Calculated properties

At the DFT (r2SCAN) level, tetragonal IrCo3Ag3Cu (space group #115) shows a density of states within about 0.4 eV of the Fermi energy of 0.682 states/eV per atom, a spin polarization near the Fermi level of -61.73 % and a largest local magnetic moment (spin contribution) of 2.094 μ_B.
At the hybrid DFT (HSE06) level, Hf7ZrSi2C4 (space group Cm) shows a density of states within about 0.4 eV of the Fermi energy of 0.304 states/eV per atom and an energy relative to the composition-weighted average of Zr4SiC2 and Hf4SiC2 in their Cmcm forms of 4.186 meV per atom.
According to MS1, a neutral germanium antisite on the ruthenium site (GeRu) in tetragonal MgLaRu2Ge2 (space group #99) (24-atom cell) has a density of states within about 0.4 eV of the Fermi energy of 0.454 states/eV per atom.
According to DFT-PBEsol, substitutional aluminum on the niobium site (AlNb) (7-fold site) in tetragonal Nb5Te4 (space group #87) (10% Al) has a density of states within about 0.4 eV of the Fermi energy of 0.484 states/eV per atom.